## adsorbate-free GaN(10-10), neutral O atom on N's site, periodic surface cell, 1.32 nm²
RPBE//r2SCAN+rVV10 results
remark: r2SCAN+rVV10 missed its lab check; the reference has a trapped carrier, so it depends on that one's depth
segregation energy from the sixth atomic layer to the top atomic layer (negative if favourable): -1.62 eV
segregation energy from the sixth atomic layer to the second atomic layer (negative if favourable): -0.42 eV
segregation energy from the sixth atomic layer to the fourth atomic layer (negative if favourable): -0.16 eV

## Cl-covered Si(110), neutral C atom on Si's site, 1.25 nm² cell
ωB97M-V//r2SCAN+rVV10 results
remark: r2SCAN+rVV10 missed its lab check; includes the strain of a crowded layer
segregation energy from the sixth atomic layer to the top atomic layer (negative if favourable): -0.11 eV
segregation energy from the sixth atomic layer to the second atomic layer (negative if favourable): -0.80 eV
segregation energy from the sixth atomic layer to the third atomic layer (negative if favourable): -0.23 eV
segregation energy from the sixth atomic layer to the fourth atomic layer (negative if favourable): -0.09 eV

## clean GaN(10-10) surface under −3.0% in-plane strain, neutral Mg atom on Ga's site, periodic surface cell, 1.24 nm²
rev-vdW-DF2//r2SCAN+rVV10 results
remark: r2SCAN+rVV10 missed its lab check
segregation energy from the sixth atomic layer to the top atomic layer (negative if favourable): -0.84 eV
segregation energy from the sixth atomic layer to the second atomic layer (negative if favourable): 0.06 eV
segregation energy from the sixth atomic layer to the third atomic layer (negative if favourable): -0.29 eV
segregation energy from the sixth atomic layer to the fourth atomic layer (negative if favourable): -0.03 eV

## adsorbate-free AlN(10-10), neutral Mg atom on Al's site, periodic surface cell, 1.23 nm²
RPBE//r2SCAN+rVV10 results
remark: r2SCAN+rVV10 missed its lab check; a carrier lies partly on the slab's underside; may include the trapping of the dopant's carrier
segregation energy from the sixth atomic layer to the top atomic layer (negative if favourable): -1.47 eV
segregation energy from the sixth atomic layer to the second atomic layer (negative if favourable): 0.09 eV
segregation energy from the sixth atomic layer to the third atomic layer (negative if favourable): -0.31 eV
segregation energy from the sixth atomic layer to the fourth atomic layer (negative if favourable): -0.13 eV